Relaxed structures from a DFT study of an N vacancy near the interface of Si3N4 on the polar faces of GaN

They can include metastable forms and reference structures, such as a clean host or a free molecule. Learned potentials proposed many of the starting structures, and made any amorphous part.

A periodic cell (Ga75H21N145Si50, charge -1), relaxed in r2SCAN:
291
Lattice="11.4786 0 0 -0.4415 11.4701 0 -0.2932 -0.2245 23.9293" pbc="T T T"
H 7.509 10.311 0.003
N 10.162 1.227 0.202
Ga 0.562 1.438 0.407
N 0.154 6.651 0.534
N 9.426 4.365 0.62
N 1.928 0.34 0.796
N 7.141 1.993 0.79
N 6.293 5.062 0.775
N 2.304 8.859 0.834
N 10.672 9.665 0.778
N 4.395 11.141 0.805
N 3.229 5.813 0.874
N 8.449 7.381 0.928
N 5.394 8.133 0.915
N 4.104 2.757 0.982
N 7.542 10.428 1.003
Ga 8.898 2.495 1.196
Ga 11.252 4.811 1.303
Ga 1.92 7.043 1.345
Ga 9.345 11.001 1.298
Ga 6.641 0.299 1.406
Ga 8.04 5.572 1.434
Ga 4.923 6.316 1.442
Ga 10.268 7.851 1.355
Ga 0.98 10.154 1.43
Ga 3.532 0.963 1.503
Ga 5.925 3.243 1.456
Ga 2.787 4.125 1.522
Ga 4.042 9.379 1.501
Ga 7.133 8.64 1.555
N 8.926 2.512 3.229
N 0.491 1.76 3.314
N 11.125 4.824 3.254
N 1.816 7.107 3.335
N 10.231 7.864 3.308
N 9.339 10.96 3.273
N 6.644 0.215 3.377
N 3.584 0.972 3.432
N 5.809 3.292 3.407
N 2.699 4.03 3.43
N 8.023 5.562 3.357
N 4.94 6.342 3.405
N 4.02 9.386 3.42
N 0.931 10.14 3.372
N 7.123 8.633 3.46
Ga 10.259 1.27 3.94
Ga 9.361 4.267 3.931
Ga 1.763 0.504 3.964
Ga 7.154 2.004 3.951
Ga 4.038 2.756 4.031
Ga 0.919 3.477 3.968
Ga 6.244 5.06 4.026
Ga 3.142 5.837 3.995
Ga 0.07 6.594 3.978
Ga 8.473 7.352 4.004
Ga 2.233 8.878 4.025
Ga 10.64 9.67 3.969
Ga 7.571 10.456 3.99
Ga 5.346 8.114 4.061
Ga 4.457 11.18 4.056
N 10.177 1.234 5.937
N 7.1 1.997 5.925
N 0.902 3.53 5.946
N 9.312 4.285 5.898
N 0.018 6.59 5.933
N 8.429 7.357 5.946
N 10.61 9.662 5.926
N 7.54 10.429 5.945
N 1.776 0.467 5.96
N 3.995 2.762 5.979
N 6.21 5.054 5.965
N 3.11 5.824 5.952
N 5.313 8.115 5.992
N 2.212 8.886 5.969
N 4.432 11.175 5.998
Ga 6.646 0.223 6.595
Ga 3.526 0.981 6.611
Ga 0.461 1.746 6.599
Ga 8.857 2.502 6.567
Ga 5.766 3.258 6.583
Ga 2.659 4.037 6.594
Ga 11.068 4.796 6.574
Ga 7.982 5.562 6.551
Ga 4.872 6.317 6.598
Ga 1.787 7.096 6.587
Ga 10.188 7.889 6.584
Ga 7.091 8.642 6.569
Ga 3.975 9.388 6.608
Ga 0.889 10.17 6.61
Ga 9.298 10.932 6.598
N 8.811 2.507 8.527
N 5.723 3.248 8.535
N 11.042 4.802 8.53
N 7.936 5.575 8.489
N 4.838 6.299 8.543
N 1.76 7.097 8.528
N 10.158 7.915 8.536
N 7.048 8.64 8.513
N 3.94 9.369 8.545
N 6.6 0.205 8.556
N 3.5 0.981 8.568
N 0.438 1.741 8.583
N 2.63 4.03 8.554
N 0.863 10.158 8.582
N 9.262 10.918 8.563
Ga 9.256 4.308 9.118
Ga 6.179 5.027 9.148
Ga -0.013 6.61 9.135
Ga 8.383 7.365 9.113
Ga 5.28 8.094 9.132
Ga 10.136 1.237 9.185
Ga 7.042 1.988 9.185
Ga 3.949 2.763 9.212
Ga 0.88 3.524 9.231
Ga 3.057 5.811 9.194
Ga 2.176 8.869 9.212
Ga 7.49 10.408 9.188
Ga 4.366 11.154 9.171
Ga 1.754 0.456 9.264
Ga 10.591 9.689 9.278
N 9.214 4.344 11.039
N 8.354 7.385 11.028
N 10.081 1.246 11.128
N 6.158 4.991 11.099
N 3.012 5.812 11.139
N -0.059 6.641 11.053
N 5.255 8.052 11.064
N 4.293 11.101 11.104
N 1.734 0.437 11.239
N 7.007 1.966 11.154
N 3.916 2.769 11.167
N 0.841 3.535 11.229
N 2.153 8.836 11.165
N 7.437 10.401 11.158
N 10.565 9.748 11.312
Ga 6.483 0.165 11.73
Ga 8.789 2.568 11.686
Ga 10.969 4.872 11.653
Ga 7.885 5.627 11.704
Ga 4.808 6.254 11.694
Ga 10.092 7.907 11.74
Ga 7.001 8.591 11.7
Ga 3.937 9.289 11.736
Ga 0.372 1.715 11.838
Ga 5.684 3.227 11.784
Ga 1.671 7.057 11.815
Ga 3.5 0.972 11.857
Ga 2.612 4.059 11.92
Ga 9.133 11.006 11.87
Ga 0.938 10.117 11.992
H 3.708 1.125 13.434
H 0.236 1.51 13.375
N 8.923 2.946 13.536
N 6.067 0.011 13.559
N 10.758 5.199 13.579
N 8.048 5.763 13.624
N 4.986 6.097 13.59
N 9.94 7.821 13.634
N 6.938 8.275 13.584
N 1.338 7.145 13.729
N 4.018 8.683 13.713
N 2.916 4.284 13.796
N 8.979 -0.008 13.926
N 5.549 3.144 13.88
N 1.544 9.839 13.92
H -0.048 4.539 14.008
H 6.515 3.401 14.118
Si 9.119 4.565 14.079
H 4.222 9.615 14.108
Si 8.343 7.407 14.153
Si 5.442 7.612 14.182
Si -0.279 6.836 14.274
H 0.42 2.647 14.436
Si 4.514 4.659 14.365
Si 2.333 8.352 14.455
H 9.289 10.968 14.475
Si 5.569 1.341 14.601
Si 6.918 11.172 14.638
Si 8.799 1.71 14.697
N 0.513 3.395 15.127
Si 0.851 10.587 15.224
N 7.229 1.378 15.294
Si 2.129 3.916 15.264
N 1.482 0.787 15.533
N 10.613 10.624 15.588
N 9.165 4.297 15.744
N 4.603 0.482 15.912
N 10.071 1.822 15.879
N 3.31 2.743 15.85
N 5.596 7.656 15.888
N 8.363 7.807 15.862
N 6.534 10.174 15.948
N 10.976 6.744 16.015
N 4.636 4.85 16.096
N 2.724 8.065 16.124
Si -0.155 0.764 16.247
Si 10.588 3.442 16.161
Si 2.965 1.192 16.317
H 8.964 5.056 16.383
N 1.88 5.28 16.369
Si 6.943 8.564 16.452
Si 9.661 7.481 16.93
Si 4.273 7.946 16.877
N 1.175 9.969 16.852
Si 5.19 10.875 16.936
Si 4.466 3.365 16.998
H 6.372 2.107 17.146
Si 0.432 5.758 17.147
Si 3.359 5.412 17.207
Si -0.484 10.118 17.213
N 4.14 9.596 17.509
N 11.055 4.185 17.605
Si 2.418 9.173 17.599
N 5.616 2.398 17.766
N 11.242 0.234 17.931
H 6.698 5.806 17.949
N 10.163 8.866 17.888
N 2.53 1.358 17.981
N 9.231 6.33 18.133
N 3.904 6.756 18.077
N 6.685 0.113 18.215
N 3.377 4.006 18.178
N 6.927 8.723 18.155
H 8.788 2.171 18.261
H 1.927 0.64 18.355
N 0.458 6.79 18.559
N 9.56 2.167 18.926
Si 7.205 10.322 18.878
Si 2.704 2.724 19.024
Si 10.042 3.86 19.033
Si 7.769 5.802 18.958
Si 5.738 1.307 19.229
Si 10.201 0.624 19.263
N 1.989 8.911 19.339
Si 10.447 6.463 19.369
N 8.833 10.619 19.402
N 8.407 4.329 19.52
Si 9.99 9.27 19.588
Si 6.357 8.075 19.732
Si 4.084 6.327 19.823
Si 1.444 7.337 19.92
N 4.826 -0.083 20.031
N 4.014 2.313 20.066
N 10.936 4.937 20.07
N 5.128 5.084 20.144
N 1.412 3.032 20.179
N 2.381 5.929 20.221
N 7.392 6.854 20.289
N 9.81 7.755 20.301
N 4.723 7.962 20.271
N 6.505 9.706 20.318
N 6.471 2.437 20.433
N -0.153 9.921 20.539
N 2.009 0.423 20.625
Si 1.113 4.699 20.612
Si 1.595 10.139 20.608
Si 5.072 3.538 20.698
Si 4.628 9.724 20.821
Si 3.675 0.824 20.873
N 10.741 0.912 20.924
Si 7.787 3.408 20.866
H -0.563 10.731 21.018
Si 0.833 1.612 21.116
Si 8.61 7.356 21.464
H 0.019 8.252 21.539
N 0.614 7.426 21.562
N 2.986 9.928 21.736
N 9.116 2.911 21.947
Si 7.102 10.016 21.908
N 8.181 0.18 22.067
Si 9.547 1.26 22.239
N 7.32 4.535 22.189
N 0.833 4.863 22.331
N 8.095 8.707 22.341
H 7.379 0.745 22.363
N 4.772 3.681 22.423
N 9.572 6.045 22.376
N 5.393 10.11 22.419
N 3.965 1.041 22.554
N 0.635 2.13 22.722
Si -0.145 6.246 22.653
H 5.377 6.294 22.68
Si 8.908 4.449 22.814
Si 5.839 4.915 22.927
Si 3.962 10.877 22.98
Si 3.7 2.628 23.185
Si 1.447 3.54 23.198
H 2.054 8.675 23.74
H 10.349 9.419 23.685
H 8.09 7.338 23.849
H 5.128 7.965 23.824

A periodic cell (Ga75H21N145Si50, charge -4, net moment 1 μB), relaxed in r2SCAN:
291
Lattice="11.4786 0 0 -0.4415 11.4701 0 -0.2932 -0.2245 23.9293" pbc="T T T"
H 7.332 10.421 0.032
N 10.115 1.195 0.391
N 0.039 6.788 0.467
N 9.122 4.415 0.659
N 1.778 0.339 0.81
N 7.048 1.976 0.826
N 6.125 5.036 0.764
N 2.22 8.847 0.842
N 10.554 9.674 0.803
N 4.352 11.081 0.795
N 4.02 2.668 0.864
N 3.164 5.857 0.918
N 8.326 7.385 0.932
N 5.327 8.131 0.922
Ga 0.494 1.701 1.01
N 7.453 10.439 1.032
Ga 8.806 2.517 1.157
Ga 11.043 4.791 1.202
Ga 1.791 7.014 1.303
Ga 10.159 7.86 1.313
Ga 9.266 11.02 1.315
Ga 6.558 0.301 1.444
Ga 3.417 0.914 1.438
Ga 5.779 3.202 1.404
Ga 2.663 4.099 1.375
Ga 7.867 5.584 1.432
Ga 0.877 10.148 1.388
Ga 4.825 6.332 1.453
Ga 3.948 9.346 1.504
Ga 7.05 8.66 1.555
N 0.4 1.762 3.229
N 8.832 2.521 3.251
N 10.998 4.835 3.25
N 1.714 7.109 3.331
N 10.134 7.868 3.298
N 9.255 10.96 3.306
N 6.561 0.217 3.411
N 3.509 0.965 3.402
N 5.708 3.292 3.381
N 2.63 4.028 3.37
N 7.904 5.577 3.372
N 4.867 6.355 3.424
N 3.938 9.383 3.428
N 0.843 10.132 3.368
N 7.041 8.648 3.47
Ga 1.694 0.491 3.912
Ga 10.156 1.28 3.923
Ga 7.066 2.022 3.929
Ga 0.84 3.522 3.881
Ga 9.264 4.285 3.912
Ga 3.053 5.828 3.925
Ga -0.03 6.586 3.947
Ga 3.94 2.762 3.984
Ga 6.147 5.054 4.019
Ga 8.387 7.355 3.992
Ga 2.144 8.867 4.004
Ga 10.557 9.661 3.956
Ga 7.495 10.462 3.998
Ga 4.37 11.181 4.046
Ga 5.271 8.12 4.061
N 1.71 0.48 5.927
N 10.123 1.249 5.927
N 7.036 2.01 5.922
N 0.839 3.533 5.897
N 9.242 4.297 5.903
N 3.046 5.833 5.922
N -0.044 6.6 5.93
N 8.369 7.371 5.947
N 10.551 9.666 5.928
N 3.933 2.768 5.956
N 6.145 5.06 5.969
N 5.257 8.13 5.999
N 2.156 8.895 5.963
N 7.481 10.441 5.96
N 4.369 11.184 5.997
Ga 2.597 4.047 6.55
Ga 11.009 4.802 6.543
Ga 7.922 5.574 6.539
Ga 6.586 0.239 6.584
Ga 3.464 0.994 6.587
Ga 0.407 1.763 6.573
Ga 8.794 2.517 6.553
Ga 5.701 3.265 6.572
Ga 4.802 6.328 6.573
Ga 1.73 7.101 6.563
Ga 10.133 7.893 6.576
Ga 7.036 8.652 6.568
Ga 3.915 9.399 6.601
Ga 0.833 10.178 6.586
Ga 9.247 10.944 6.585
N 3.461 0.996 8.55
N 8.774 2.521 8.523
N 5.688 3.268 8.53
N 2.595 4.045 8.525
N 11.012 4.811 8.517
N 7.91 5.595 8.482
N 4.799 6.329 8.524
N 1.732 7.113 8.518
N 10.129 7.926 8.538
N 7.019 8.656 8.517
N 3.907 9.389 8.544
N 6.567 0.224 8.55
N 0.404 1.756 8.563
N 0.833 10.167 8.567
N 9.235 10.934 8.558
Ga 9.225 4.322 9.111
Ga 6.146 5.061 9.124
Ga -0.036 6.619 9.122
Ga 8.355 7.38 9.114
Ga 5.25 8.118 9.131
Ga 1.719 0.466 9.245
Ga 10.104 1.254 9.176
Ga 7.006 2.007 9.191
Ga 3.915 2.78 9.199
Ga 0.855 3.537 9.213
Ga 3.029 5.822 9.176
Ga 2.15 8.884 9.21
Ga 7.461 10.43 9.182
Ga 4.335 11.178 9.164
Ga 10.564 9.702 9.269
N 9.208 4.359 11.041
N -0.047 6.651 11.047
N 8.361 7.408 11.033
N 10.07 1.262 11.119
N 3.911 2.786 11.145
N 6.154 5.064 11.052
N 3.016 5.823 11.122
N 5.257 8.102 11.067
N 7.439 10.427 11.146
N 4.288 11.137 11.093
N 1.709 0.439 11.21
N 6.991 1.991 11.161
N 0.841 3.545 11.215
N 2.161 8.857 11.174
N 10.565 9.757 11.309
Ga 10.975 4.88 11.644
Ga 8.774 2.58 11.695
Ga 7.876 5.648 11.702
Ga 4.806 6.306 11.692
Ga 10.107 7.914 11.736
Ga 7.013 8.622 11.707
Ga 6.474 0.183 11.753
Ga 3.475 0.996 11.849
Ga 0.364 1.725 11.823
Ga 5.679 3.301 11.786
Ga 1.692 7.068 11.809
Ga 3.947 9.337 11.757
Ga 2.624 4.067 11.919
Ga 9.135 11.019 11.87
Ga 0.939 10.129 12.003
H 3.631 1.047 13.416
H 0.248 1.508 13.359
N 8.971 2.934 13.549
N 10.809 5.192 13.578
N 8.098 5.774 13.622
N 4.909 6.251 13.589
N 10.01 7.813 13.634
N 7.007 8.301 13.598
N 5.668 11.282 13.566
N 5.653 3.514 13.686
N 1.411 7.132 13.728
N 2.948 4.296 13.789
N 4.051 8.774 13.752
N 9.049 -0.043 13.914
H 6.606 3.7 13.987
H -0.005 4.52 14.003
N 1.534 9.806 13.965
Si 9.163 4.561 14.075
H 4.228 9.723 14.119
Si 8.41 7.413 14.158
Si 5.48 7.7 14.198
Si 4.571 4.736 14.301
Si -0.202 6.825 14.272
H 0.444 2.62 14.452
Si 2.39 8.344 14.481
H 9.352 10.944 14.466
Si 5.517 1.144 14.629
Si 6.98 11.098 14.63
Si 8.815 1.681 14.702
N 0.552 3.372 15.136
N 7.252 1.294 15.245
Si 2.191 3.86 15.251
Si 0.878 10.564 15.282
N 1.499 0.765 15.538
N 9.22 4.312 15.738
N 10.656 10.6 15.715
N 3.352 2.661 15.83
N 10.094 1.8 15.89
N 5.694 7.635 15.907
N 8.479 7.822 15.87
N 4.605 0.279 16
N -0.38 6.752 16.017
N 6.605 10.135 15.971
N 4.672 4.806 16.057
Si 10.614 3.417 16.172
N 2.807 8.023 16.158
Si -0.123 0.766 16.308
Si 3.011 1.109 16.321
H 9.062 5.089 16.366
N 1.94 5.208 16.388
Si 7.048 8.553 16.468
Si 4.535 3.291 16.928
Si 9.821 7.548 16.92
Si 4.366 7.864 16.911
N 1.29 9.981 16.919
Si 5.26 10.776 16.997
H 6.437 2.015 17.076
Si 3.43 5.331 17.203
Si 0.497 5.694 17.168
Si -0.36 10.168 17.339
N 11.069 4.141 17.624
Si 2.51 9.111 17.642
N 4.258 9.47 17.606
N 5.683 2.318 17.695
H 6.854 5.99 17.797
N -0.139 0.294 18.029
N 2.558 1.306 17.957
N 10.308 8.878 17.965
N 9.426 6.383 18.096
N 4.038 6.638 18.096
N 6.819 0.075 18.217
N 3.485 3.929 18.168
N 7.103 8.732 18.168
H 2 0.578 18.375
N 0.615 6.696 18.585
Si 7.945 5.942 18.787
Si 7.371 10.335 18.917
Si 2.684 2.677 18.968
N 9.642 2.153 19.116
Si 10.057 3.827 19.083
Si 5.848 1.268 19.176
N 8.362 4.397 19.37
Si 10.592 6.455 19.406
N 2.082 8.8 19.366
Si 10.4 0.66 19.477
H 8.717 2.15 19.543
N 8.991 10.642 19.519
Si 6.493 8.073 19.713
Si 10.1 9.252 19.678
Si 4.255 6.218 19.833
N 4.958 -0.155 19.969
N 3.931 2.201 20.043
N 1.357 2.966 20.045
Si 1.605 7.191 19.966
N 5.394 4.863 20.126
N 10.953 4.916 20.091
N 7.489 6.81 20.216
N 2.578 5.805 20.304
N 9.88 7.72 20.324
N 4.884 7.864 20.261
N 6.633 9.682 20.328
N 6.438 2.464 20.386
Si 7.099 4.064 20.48
N 2.141 0.291 20.593
N -0.044 9.858 20.63
Si 1.704 10.029 20.628
Si 3.787 0.682 20.828
Si 4.914 3.332 20.766
Si 1.096 4.539 20.751
Si 4.757 9.655 20.817
H -0.4 10.684 21.142
N 11 0.919 21.207
Si 1.15 1.594 21.216
N 0.676 7.253 21.529
Si 8.68 7.272 21.48
H 0.138 8.118 21.52
N 3.119 9.809 21.713
Si 7.228 9.97 21.942
N 8.309 0.124 22.115
H 7.488 0.727 22.23
N 9.347 2.874 22.218
N 7.185 4.528 22.166
N 9.503 5.945 22.343
N 8.165 8.626 22.341
N 4.51 3.622 22.402
N 0.701 4.681 22.427
N 5.506 10.007 22.422
N 4.204 0.894 22.471
Si 9.642 1.272 22.459
N 1.863 2.3 22.602
H 5.167 6.172 22.611
Si -0.211 6.133 22.667
Si 8.797 4.321 22.801
Si 5.66 4.817 22.944
Si 4.075 10.77 22.977
Si 3.525 2.351 23.082
Si 0.786 3.394 23.716
H 10.227 9.435 23.711
H 7.976 7.332 23.849
H 5.061 7.957 23.831
H 1.981 8.651 23.75

A periodic cell (Ga75H21N145Si50, charge -3), relaxed in r2SCAN:
291
Lattice="11.4786 0 0 -0.4415 11.4701 0 -0.2932 -0.2245 23.9293" pbc="T T T"
H 7.311 10.34 0.04
N 10.11 1.181 0.36
N 0.116 6.893 0.379
N 9.107 4.336 0.646
N 7 1.939 0.828
N 6.136 5.016 0.792
N 10.554 9.659 0.821
N 4.309 11.093 0.804
N 1.681 0.459 0.904
N 3.983 2.675 0.901
N 8.347 7.343 0.939
N 5.334 8.123 0.939
N 2.223 8.902 0.861
N 3.17 5.856 0.969
N 7.44 10.41 1.037
Ga 8.762 2.441 1.156
Ga 11.029 4.212 1.195
Ga 1.792 7.04 1.286
Ga 10.201 7.806 1.291
Ga 9.261 10.998 1.295
Ga 0.406 1.802 1.35
Ga 5.763 3.183 1.429
Ga 2.651 4.091 1.424
Ga 0.86 10.199 1.402
Ga 6.534 0.263 1.454
Ga 3.376 0.917 1.49
Ga 7.902 5.539 1.451
Ga 4.838 6.322 1.485
Ga 3.955 9.344 1.519
Ga 7.072 8.621 1.566
N 11.036 4.725 3.21
N 8.824 2.451 3.267
N 1.721 7.067 3.329
N 10.147 7.809 3.289
N 9.248 10.905 3.307
N 6.559 0.169 3.424
N 3.508 0.924 3.449
N 5.705 3.249 3.403
N 2.628 3.985 3.411
N 7.925 5.519 3.386
N 4.879 6.313 3.45
N 3.945 9.344 3.446
N 0.852 10.087 3.388
N 0.396 1.648 3.458
N 7.05 8.594 3.482
Ga 7.059 1.974 3.947
Ga 0.85 3.446 3.942
Ga 9.285 4.216 3.906
Ga 3.057 5.791 3.934
Ga -0.022 6.506 3.899
Ga 1.716 0.404 4.011
Ga 10.122 1.201 3.995
Ga 3.941 2.721 4.02
Ga 6.16 5.01 4.033
Ga 8.404 7.304 3.993
Ga 2.144 8.817 4.009
Ga 10.561 9.607 3.951
Ga 7.496 10.411 4.002
Ga 5.277 8.08 4.075
Ga 4.374 11.138 4.07
N 7.033 1.963 5.945
N 0.845 3.484 5.949
N 9.251 4.247 5.906
N 3.053 5.785 5.939
N -0.042 6.539 5.911
N 10.554 9.618 5.937
N 1.728 0.418 6.005
N 10.108 1.192 5.988
N 3.934 2.721 5.992
N 6.15 5.011 5.985
N 8.372 7.32 5.955
N 5.258 8.082 6.017
N 2.157 8.844 5.977
N 7.481 10.391 5.971
N 4.373 11.136 6.025
Ga 7.928 5.524 6.54
Ga 6.59 0.188 6.597
Ga 3.476 0.946 6.625
Ga 0.407 1.707 6.593
Ga 8.79 2.474 6.571
Ga 5.702 3.221 6.586
Ga 2.602 4.005 6.574
Ga 11.012 4.757 6.554
Ga 4.808 6.278 6.583
Ga 1.726 7.049 6.556
Ga 10.141 7.838 6.563
Ga 7.039 8.602 6.57
Ga 3.914 9.348 6.61
Ga 0.833 10.117 6.613
Ga 9.244 10.882 6.606
N 8.774 2.484 8.543
N 11.009 4.772 8.531
N 7.901 5.548 8.494
N 4.804 6.272 8.546
N 1.73 7.068 8.521
N 10.129 7.882 8.535
N 7.016 8.611 8.525
N 6.566 0.178 8.572
N 3.466 0.953 8.592
N 0.405 1.711 8.595
N 5.684 3.221 8.552
N 2.595 4.003 8.555
N 3.906 9.341 8.56
N 0.831 10.126 8.598
N 9.23 10.887 8.581
Ga 9.225 4.286 9.115
Ga 6.147 5.004 9.143
Ga -0.039 6.58 9.121
Ga 8.356 7.336 9.103
Ga 5.25 8.066 9.128
Ga 10.104 1.212 9.181
Ga 7.01 1.965 9.185
Ga 3.912 2.739 9.212
Ga 0.849 3.498 9.221
Ga 3.026 5.785 9.183
Ga 2.145 8.836 9.21
Ga 7.459 10.382 9.186
Ga 4.334 11.126 9.174
Ga 1.719 0.426 9.269
Ga 10.56 9.656 9.272
N 9.206 4.334 11.046
N -0.055 6.625 11.049
N 8.351 7.369 11.025
N 10.068 1.234 11.133
N 6.149 4.978 11.105
N 3.009 5.794 11.139
N 5.25 8.037 11.071
N 4.282 11.084 11.115
N 6.998 1.954 11.161
N 3.902 2.751 11.174
N 0.833 3.519 11.232
N 2.148 8.822 11.175
N 7.431 10.387 11.163
N 1.72 0.417 11.258
N 10.558 9.732 11.316
Ga 10.967 4.858 11.646
Ga 6.477 0.15 11.722
Ga 8.781 2.559 11.69
Ga 7.879 5.617 11.707
Ga 4.802 6.243 11.697
Ga 10.095 7.888 11.724
Ga 7.002 8.576 11.693
Ga 3.934 9.273 11.74
Ga 0.358 1.703 11.843
Ga 5.672 3.213 11.775
Ga 1.677 7.042 11.811
Ga 3.489 0.955 11.86
Ga 2.605 4.045 11.919
Ga 9.131 10.992 11.863
Ga 0.93 10.097 12.003
H 3.727 1.11 13.439
H 0.216 1.52 13.382
N 8.939 2.954 13.541
N 6.086 0.007 13.553
N 10.786 5.2 13.577
N 8.075 5.776 13.626
N 5.002 6.101 13.597
N 9.984 7.819 13.621
N 6.972 8.277 13.582
N 1.387 7.132 13.73
N 4.046 8.682 13.731
N 2.93 4.279 13.796
N 9.011 -0.003 13.932
N 5.562 3.139 13.87
H -0.027 4.536 14.009
N 1.548 9.819 13.953
H 6.531 3.392 14.098
Si 9.144 4.574 14.076
H 4.252 9.618 14.116
Si 8.388 7.421 14.15
Si 5.483 7.612 14.19
Si -0.232 6.838 14.263
Si 4.533 4.653 14.359
H 0.427 2.66 14.456
Si 2.366 8.342 14.477
H 9.309 10.975 14.489
Si 5.587 1.336 14.593
Si 6.945 11.186 14.624
Si 8.825 1.72 14.706
N 0.528 3.406 15.148
Si 0.873 10.601 15.249
N 7.247 1.387 15.273
Si 2.152 3.911 15.269
N 1.506 0.808 15.501
N 9.187 4.329 15.741
N 10.649 10.653 15.672
N 3.341 2.739 15.844
N 4.639 0.472 15.909
N 10.088 1.837 15.886
N 5.676 7.666 15.894
N 8.449 7.865 15.852
N 6.575 10.192 15.931
N -0.416 6.784 16.002
N 4.675 4.837 16.084
Si 10.59 3.457 16.184
N 2.782 8.053 16.153
Si -0.119 0.81 16.281
Si 2.996 1.181 16.291
H 9.019 5.111 16.361
N 1.923 5.264 16.386
Si 7.021 8.604 16.445
Si 9.787 7.587 16.904
Si 4.35 7.935 16.889
N 1.263 10.027 16.88
Si 5.257 10.883 16.944
Si 4.506 3.349 16.985
H 6.44 2.117 17.13
Si 3.41 5.396 17.21
Si 0.469 5.751 17.157
Si -0.387 10.211 17.304
N 4.222 9.585 17.508
N 11.056 4.196 17.62
Si 2.489 9.184 17.608
N 5.665 2.393 17.733
H 6.827 6.025 17.79
N 2.557 1.35 17.938
N 10.268 8.931 17.928
N -0.148 0.339 17.996
N 9.393 6.43 18.087
N 4.045 6.706 18.078
N 7.056 8.795 18.144
N 6.776 0.142 18.2
N 3.445 3.993 18.188
H 1.979 0.625 18.338
N 0.58 6.779 18.551
Si 7.914 5.987 18.784
Si 7.327 10.396 18.901
Si 2.672 2.713 18.976
N 9.626 2.212 19.08
Si 10.032 3.889 19.077
Si 5.805 1.324 19.201
N 2.076 8.893 19.323
Si 10.374 0.712 19.441
N 8.337 4.447 19.378
Si 10.564 6.529 19.395
H 8.711 2.204 19.527
N 8.953 10.705 19.473
Si 10.053 9.313 19.64
Si 6.466 8.131 19.703
Si 4.241 6.281 19.819
Si 1.58 7.295 19.915
N 4.925 -0.105 19.975
N 3.928 2.235 20.039
N 1.37 3.038 20.064
N 5.359 4.909 20.145
N 10.946 4.985 20.056
N 2.549 5.892 20.221
N 7.452 6.86 20.206
N 4.853 7.927 20.247
N 9.83 7.79 20.302
N 6.602 9.741 20.316
N 6.414 2.509 20.412
Si 7.08 4.108 20.495
N 2.095 0.377 20.606
Si 1.127 4.67 20.638
N -0.078 9.936 20.557
Si 1.666 10.105 20.601
Si 3.749 0.72 20.84
Si 4.888 3.377 20.791
Si 4.723 9.71 20.815
H -0.439 10.759 21.076
N 10.961 0.96 21.169
Si 1.081 1.668 21.22
N 0.65 7.38 21.445
H 0.12 8.247 21.436
Si 8.649 7.322 21.477
N 3.075 9.876 21.689
Si 7.191 10.025 21.936
N 8.272 0.176 22.084
H 7.454 0.786 22.175
N 9.379 2.911 22.182
N 7.175 4.551 22.183
N 0.826 4.906 22.293
N 9.501 5.989 22.323
N 8.118 8.673 22.334
N 4.458 3.647 22.427
N 5.463 10.067 22.414
N 4.106 0.935 22.494
Si 9.618 1.295 22.451
Si -0.199 6.261 22.633
N 1.72 2.367 22.692
H 5.157 6.18 22.654
Si 8.811 4.342 22.797
Si 5.65 4.823 22.979
Si 4.025 10.807 22.988
Si 3.46 2.386 23.131
Si 0.895 3.728 23.537
H 10.25 9.421 23.729
H 5.064 7.932 23.848
H 1.972 8.691 23.769
H 7.982 7.26 23.856
